H/Si(110) surface, H-covered everywhere but the reaction site, reaction Si2H6(g) → SiH3* + SiH3* (dissociative adsorption) at two top atoms that surface each other across a trough (bare Si and bare Si), lateral cell area of 1.25 nm² by RPBE//r²SCAN+rVV10 (remark: r2SCAN+rVV10 missed its lab check on barriers; a barrierless path may exist) -> forward reaction barrier from the adsorbed state 0.74 eV, TS energy vs. separated reactants 0.94 eV, backward reaction barrier 2.52 eV, overall energy barrier (largest rise from any state to a later one) 0.94 eV
SiO<sub>2</sub>(101) surface (α-cristobalite) bearing 4.9 OH/nm² as single silanols, reaction O-H* + HfBr4 → O-HfBr3* + HBr (first ligand exchange), lateral cell area of 1.63 nm² by HSE06-D3(BJ)//r²SCAN+rVV10 (remark: r2SCAN+rVV10 missed its lab check on barriers; a lower path may exist) -> forward reaction barrier from the adsorbed state 0.67 eV, TS energy vs. separated reactants -0.55 eV, reverse barrier from an intermediate 0.68 eV, energetic span of the reaction path, desorption included (largest rise from any state to a later one) 0.67 eV
amorphous TiO2 with 4.1 OH per nm², reaction O-H* + MoOCl4 → O-MoOCl3* + HCl, 1.46 nm² cell by HSE06-D3(BJ)//r²SCAN+rVV10 (remark: r2SCAN+rVV10 missed its lab check on barriers; a lower path may exist; one patch of a glass that a learned potential made) -> transition-state energy relative to the adsorbed state 0.65 eV, apparent activation energy relative to the separated reactants -0.70 eV
2×1 reconstruction of the Si<sub>0.5</sub>Ge<sub>0.5</sub> (100) surface terminated with one hydrogen per dimerized atom, reaction Si-H* + HfCl4 → Si-Cl* + HfHCl3, slab cell with a surface area of 1.22 nm² by HSE06-D3(BJ)//r²SCAN+rVV10 (remark: r2SCAN+rVV10 missed its lab check on barriers; one random arrangement of the alloy) -> transition-state energy relative to the adsorbed state 1.14 eV, apparent activation energy relative to the separated reactants 0.39 eV
bare β-Si3N4(0001), etch step CF3I(g) → CF2 (on 1 N) + F (on 1 Si) + I (on 1 Si) (CF3I breaking its C-I bond), 1.50 nm² cell by RPBE//r²SCAN+rVV10 (remark: not checked against measurements; the surface is metastable, as it has a lower form) -> ΔE‡ relative to the adsorbed reactants 1.52 eV, E<sub>TS</sub> (relative to separated reactants) 1.10 eV, ΔE‡_rev 4.62 eV
bare Pt(111), reaction Ru(chd)(CO)3 → RuC9H8O3* (in which its Ru-C bond parts; Ru(chd)(CO)3 = tricarbonyl(1,3-cyclohexadiene)ruthenium), 1.07 nm² cell by RPBE//r²SCAN+rVV10 (remark: r2SCAN+rVV10 missed its lab check on barriers; its electronic state is in doubt; the adsorbed molecule has a nearly broken bond; the saddle may be that of another motion) -> transition-state energy relative to the adsorbed state 1.06 eV
OH-terminated α-Al<sub>2</sub>O<sub>3</sub>(0001) with a bridging-OH coverage of 15.3 per nm², reaction O-H* + AlH3(NEtMe2) → O-AlH2(NEtMe2)* + H2 (first ligand exchange), lateral cell area of 1.37 nm² by RPBE//r²SCAN+rVV10 (remark: r2SCAN+rVV10 missed its lab check on barriers) -> forward reaction barrier from the adsorbed state 0.76 eV, TS energy vs. separated reactants 0.56 eV, reverse activation energy from the adsorbed products 0.71 eV
Cl-terminated Ge(100)-(2×1) (one Cl per dimer atom), etch step (*Ge)2(*GeCl)GeCl + H2O(g) + H2O(g) → (*Ge)2(*GeCl)Ge(OH) + HCl(g) + H2O(g) (H2O replacing Cl, with a second H2O as the proton's relay), 1.28 nm² slab model by rev-vdW-DF2//r²SCAN+rVV10 (remark: r2SCAN+rVV10 missed its lab check on barriers; a higher saddle may lie on the way; a lower path may exist; the saddle may be that of another motion) -> ΔE‡ relative to the adsorbed reactants 0.91 eV, E<sub>TS</sub> (relative to separated reactants) -0.08 eV, reverse barrier from an intermediate 0.14 eV, overall reaction barrier, taken as the greatest climb from any state to a later one on the energy profile including desorption 1.52 eV